{"formula": "Zr9O10", "sg": "C2", "xc": "r2SCAN", "magnetic moment per atom [Bohr magnetons per atom]": 0.00}
{"formula": "Ta7C3", "sg": "P-3", "xc": "r2SCAN", "magnetic moment per atom [Bohr magnetons per atom]": 0.00}
{"formula": "Sc2B2O", "sg": "R-3m", "xc": "r2SCAN", "magnetic moment per atom [Bohr magnetons per atom]": 0.00}
{"formula": "KNaTiMn2As2O2", "sg": "I4mm", "xc": "r2SCAN", "magnetic moment per atom [Bohr magnetons per atom]": 0.00}
{"formula": "NaY13Mg4Zr2Re2Rh18", "sg": "P4/mmm", "xc": "r2SCAN", "remark": "the magnetic order is undecided", "magnetic moment per atom [Bohr magnetons per atom]": 0.00}
{"formula": "NaBaTiSbO6", "sg": "P4/nmm", "xc": "r2SCAN", "magnetic moment per atom [Bohr magnetons per atom]": 0.00}
{"formula": "Ti3W2B4", "sg": "Immm", "xc": "r2SCAN", "magnetic moment per atom [Bohr magnetons per atom]": 0.00}
{"formula": "Mo4Ga2N", "sg": "P4/mmm", "xc": "r2SCAN", "magnetic moment per atom [Bohr magnetons per atom]": 0.00}
{"formula": "HfTiC2", "sg": "R-3m", "xc": "r2SCAN", "magnetic moment per atom [Bohr magnetons per atom]": 0.00}
{"formula": "HfTaC", "sg": "R-3m", "xc": "r2SCAN", "magnetic moment per atom [Bohr magnetons per atom]": 0.00}
{"formula": "Hf6RuSb2", "sg": "P-62m", "xc": "r2SCAN", "magnetic moment per atom [Bohr magnetons per atom]": 0.00}
{"formula": "Cd28O5S23", "sg": "P-4m2", "xc": "r²SCAN+rVV10", "magnetic moment per atom [Bohr magnetons per atom]": 0.00}
{"formula": "MnB (manganese monoboride)", "sg": "I4_1/amd", "xc": "r2SCAN", "magnetic moment per atom [Bohr magnetons per atom]": 1.09, "experimental value": "MnB (FeB type, Pnma): saturation moment per atom = 0.915 μB"}
{"formula": "Hf2B3", "sg": "Cmcm", "xc": "r2SCAN", "magnetic moment per atom [Bohr magnetons per atom]": 0.00}
{"formula": "Mo2Ni3P", "sg": "Fd-3m", "xc": "r2SCAN", "remark": "the magnetic order is undecided", "magnetic moment per atom [Bohr magnetons per atom]": 0.11}
{"formula": "DyIr3Si2", "sg": "Imma", "xc": "r2SCAN", "remark": "4f moments left out", "magnetic moment per atom [Bohr magnetons per atom]": 0.00}